Simulation summary

When Al5Pd4Ni [P4/mmm, #123] is calculated with DFT (r2SCAN), the states at the Fermi level per eV per atom of its element (Ni 3d) is 0.47, the states at the Fermi level per eV per atom of its element (Pd 4d) is 0.19 and the states at the Fermi level per eV per atom of its element (Al 3p) is 0.27. We ran DFT (r2SCAN) on CrW3B2 [Fmm2, #42] and found that its states at the Fermi level per eV per atom of its element (W 5d) is 0.60, its states at the Fermi level per eV per atom of its element (Cr 3d) is 1.53 and its states at the Fermi level per eV per atom of its element (B 2p) is 0.090. We ran DFT (r2SCAN) on ZnPt2Ti2 [P4/mbm, #127] and found that its states at the Fermi level per eV per atom of its element (Ti 3d) is 0.64, its states at the Fermi level per eV per atom of its element (Pt 5d) is 0.16 and its states at the Fermi level per eV per atom of its element (Zn 3d) is 0.007. When Ga4PtPd3Ca2 [P-4m2, #115] is calculated with DFT (r2SCAN), the states at the Fermi level per eV per atom of its element (Ca 3d) is 0.42, the states at the Fermi level per eV per atom of its element (Pd 4d) is 0.28, the states at the Fermi level per eV per atom of its element (Pt 5d) is 0.28, the states at the Fermi level per eV per atom of its element (Ga 4s) is 0.071 and the states at the Fermi level per eV per atom of its element (Ga 4p) is 0.59. When Tl3PaPu2Se6 [C2/m] is calculated with r2SCAN+rVV10, the states at the Fermi level per eV per atom of its element (Tl 6s) is 0.001, the states at the Fermi level per eV per atom of its element (Tl 6p) is 0.036, the states at the Fermi level per eV per atom of its element (Pa 6d) is 0.22, the states at the Fermi level per eV per atom of its element (Pa 5f) is 0.72, the states at the Fermi level per eV per atom of its element (Pu 6d) is 0.12 and the states at the Fermi level per eV per atom of its element (Pu 5f) is 3.40. When Sr3Al2TiO9 [P-3m1] is calculated with DFT (r2SCAN), the states at the Fermi level per eV per atom of its element (Sr 4d) is 0.036, the states at the Fermi level per eV per atom of its element (Al 3p) is 0.008, the states at the Fermi level per eV per atom of its element (Ti 3d) is 0.026 and the states at the Fermi level per eV per atom of its element (O 2p) is 0.60. We ran DFT (r2SCAN) on Zn3Y2Ge4 [Cmce, #64] and found that its states at the Fermi level per eV per atom of its element (Y 4d) is 0.37, its states at the Fermi level per eV per atom of its element (Zn 3d) is 0.018, its states at the Fermi level per eV per atom of its element (Ge 4s) is 0.038 and its states at the Fermi level per eV per atom of its element (Ge 4p) is 0.40. When Sc4CPS2 [P2/m, #10] is calculated with DFT (r2SCAN), the states at the Fermi level per eV per atom of its element (Sc 3d) is 0.38, the states at the Fermi level per eV per atom of its element (C 2p) is 0.054, the states at the Fermi level per eV per atom of its element (P 3p) is 0.056 and the states at the Fermi level per eV per atom of its element (S 3p) is 0.047. When AuAg2Sr3Ba3 [P-62m, #189] is calculated with DFT (r2SCAN), the states at the Fermi level per eV per atom of its element (Ba 5d) is 1.07, the states at the Fermi level per eV per atom of its element (Sr 4d) is 0.83, the states at the Fermi level per eV per atom of its element (Ag 4d) is 0.033 and the states at the Fermi level per eV per atom of its element (Au 5d) is 0.052. We ran DFT (r2SCAN) on Ir3PdBa2O12 [R-3m, #166] and found that its states at the Fermi level per eV per atom of its element (Ba 5d) is 0.056, its states at the Fermi level per eV per atom of its element (Pd 4d) is 0.11, its states at the Fermi level per eV per atom of its element (Ir 5d) is 0.75 and its states at the Fermi level per eV per atom of its element (O 2p) is 0.22. When RhNi2FeN [P4/mmm, #123] is calculated with DFT (r2SCAN), the states at the Fermi level per eV per atom of its element (Fe 3d) is 0.45, the states at the Fermi level per eV per atom of its element (Ni 3d) is 0.94, the states at the Fermi level per eV per atom of its element (Rh 4d) is 1.00 and the states at the Fermi level per eV per atom of its element (N 2p) is 0.26. We ran DFT (r2SCAN) on OsYbB2 [Pnma, #62] and found that its states at the Fermi level per eV per atom of its element (Yb 5d) is 0.098, its states at the Fermi level per eV per atom of its element (Yb 4f) is 0.48, its states at the Fermi level per eV per atom of its element (Os 5d) is 0.18 and its states at the Fermi level per eV per atom of its element (B 2p) is 0.046. We ran r2SCAN+rVV10 on CoLa3Te [P63/m, #176] and found that its states at the Fermi level per eV per atom of its element (La 5d) is 0.70, its states at the Fermi level per eV per atom of its element (La 4f) is 0.072, its states at the Fermi level per eV per atom of its element (Co 3d) is 0.40, its states at the Fermi level per eV per atom of its element (Te 5s) is 0.018 and its states at the Fermi level per eV per atom of its element (Te 5p) is 0.058. We ran DFT (r2SCAN) on CuPt2Fe2 [C2/m, #12] and found that its states at the Fermi level per eV per atom of its element (Fe 3d) is 0.57, its states at the Fermi level per eV per atom of its element (Pt 5d) is 0.25 and its states at the Fermi level per eV per atom of its element (Cu 3d) is 0.12. When Au2PtSr8N [P2/m, #10] is calculated with DFT (r2SCAN), the states at the Fermi level per eV per atom of its element (Sr 4d) is 0.45, the states at the Fermi level per eV per atom of its element (Pt 5d) is 0.038, the states at the Fermi level per eV per atom of its element (Au 5d) is 0.021 and the states at the Fermi level per eV per atom of its element (N 2p) is 0.20. We ran DFT (r2SCAN) on IrNiY3 [C2/m, #12] and found that its states at the Fermi level per eV per atom of its element (Y 4d) is 0.90, its states at the Fermi level per eV per atom of its element (Ni 3d) is 0.38 and its states at the Fermi level per eV per atom of its element (Ir 5d) is 0.24.